Within PBEsol + Landauer transport, Al at the (11-24)[1-100] symmetric tilt grain boundary in hcp Ru (substituting for Ru, 3.1 solute atoms per nm²) (remark: the same calculation in r2SCAN missed its lab check on pure metals' clean boundaries; may not be converged) is found to have a ΔRA relative to the clean boundary of 0.192 fΩ m², a Sharvin-corrected specific resistance of 0.934 fΩ m², an average electron reflection coefficient of 62.1 % and a G/A (Landauer) of 0.6647 ×10¹⁵ S/m². Σ3 (111)[1-10] symmetric tilt grain boundary of CsCl-structured NiAl with C in interstitial sites (7.04 solute atoms per nm²) was studied in r2SCAN + Landauer transport (remark: this method missed its lab check on pure metals' clean boundaries; may not be converged), where its ΔRA relative to the clean boundary equals 0.356 fΩ m², its Sharvin-corrected specific resistance equals 1.06 fΩ m², its average electron reflection coefficient equals 53.3 % and its G/A (Landauer) equals 0.5044 ×10¹⁵ S/m². Cu substituting for Sc at the Σ11 (113)[1-10] symmetric tilt grain boundary in L12 Al3Sc (0.9 solute atoms per nm²) was studied in LAK + Landauer transport (remark: the same calculation in r2SCAN missed its lab check on pure metals' clean boundaries; may not be converged), where its ΔRA relative to the clean boundary equals -0.17 fΩ m², its Sharvin-corrected specific resistance equals 1.61 fΩ m², its average electron reflection coefficient equals 47.9 % and its G/A (Landauer) equals 0.2976 ×10¹⁵ S/m². Within LAK + Landauer transport, B at the Σ5 (310)[001] symmetric tilt grain boundary in fcc Cu (interstitial, 4.95 solute atoms per nm²) (remark: the same calculation in r2SCAN missed its lab check on pure metals' clean boundaries; may not be converged) is found to have a ΔRA relative to the clean boundary of 0.236 fΩ m², a Sharvin-corrected specific resistance of 0.393 fΩ m², an average electron reflection coefficient of 31.0 % and a G/A (Landauer) of 0.7877 ×10¹⁵ S/m². Within PBEsol + Landauer transport, the bcc Mo Σ7(321)[-111] symmetric tilt GB with C solute (interstitial, 5.38 solute atoms per nm²) (remark: the same calculation in r2SCAN missed its lab check on pure metals' clean boundaries; the solute changed the boundary's structure; may not be converged) is found to have a ΔRA relative to the clean boundary of 0.129 fΩ m², a Sharvin-corrected specific resistance of 0.867 fΩ m², an average electron reflection coefficient of 51.6 % and a G/A (Landauer) of 0.5954 ×10¹⁵ S/m². Within r2SCAN + Landauer transport, Si at the Σ5 (210)[001] symmetric tilt grain boundary in fcc Rh (substituting for Rh, 6.19 solute atoms per nm²) (remark: this method missed its lab check on pure metals' clean boundaries; the solute changed the boundary's structure; may not be converged) is found to have a ΔRA relative to the clean boundary of 0.185 fΩ m², a Sharvin-corrected specific resistance of 0.494 fΩ m², an average electron reflection coefficient of 53.8 % and a G/A (Landauer) of 1.089 ×10¹⁵ S/m². Within PBEsol + Landauer transport, the Mg impurity in a Σ3 [1-10](112) symmetric tilt boundary of FCC Al (substituting for Al, 1.28 solute atoms per nm²) (remark: the same calculation in r2SCAN missed its lab check on pure metals' clean boundaries; the solute changed the boundary's structure; may not be converged) is found to have a ΔRA relative to the clean boundary of 0 fΩ m², a Sharvin-corrected specific resistance of 0.296 fΩ m², an average electron reflection coefficient of 30.6 % and a G/A (Landauer) of 1.036 ×10¹⁵ S/m². Within r2SCAN + Landauer transport, a twinned bicrystal of MnP-type NiSi with nitrogen in the interstices of its (111) twin boundary (0.88 solute atoms per nm²) (remark: this method missed its lab check on pure metals' clean boundaries; may not be converged) is found to have a ΔRA relative to the clean boundary of -0.070 fΩ m², a Sharvin-corrected specific resistance of 1.49 fΩ m², an average electron reflection coefficient of 47.6 % and a G/A (Landauer) of 0.3205 ×10¹⁵ S/m². Cl at the Σ11 (113)[1-10] STGB in fcc Ir (substituting for Ir, 2.72 solute atoms per nm²) was studied in r2SCAN + Landauer transport (remark: this method missed its lab check on pure metals' clean boundaries; may not be converged), where its ΔRA relative to the clean boundary equals 0.163 fΩ m², its Sharvin-corrected specific resistance equals 0.447 fΩ m², its average electron reflection coefficient equals 47.6 % and its G/A (Landauer) equals 1.066 ×10¹⁵ S/m². Within PBEsol + Landauer transport, Σ3 (111)[1-10] symmetric tilt grain boundary of CsCl-structured RuAl with O in interstitial sites (1.62 solute atoms per nm²) (remark: the same calculation in r2SCAN missed its lab check on pure metals' clean boundaries; may not be converged) is found to have a ΔRA relative to the clean boundary of -0.31 fΩ m², a Sharvin-corrected specific resistance of 1.19 fΩ m², an average electron reflection coefficient of 62.2 % and a G/A (Landauer) of 0.5236 ×10¹⁵ S/m². C at the Σ = 9 (114)[1-10] symmetric tilt grain boundary in bcc W (interstitial, 4.69 solute atoms per nm²) was studied in LAK + Landauer transport (remark: the same calculation in r2SCAN missed its lab check on pure metals' clean boundaries; the functionals differ widely on the added resistance; may not be converged), where its ΔRA relative to the clean boundary equals 0.18 fΩ m², its Sharvin-corrected specific resistance equals 1.72 fΩ m², its average electron reflection coefficient equals 56.8 % and its G/A (Landauer) equals 0.3299 ×10¹⁵ S/m².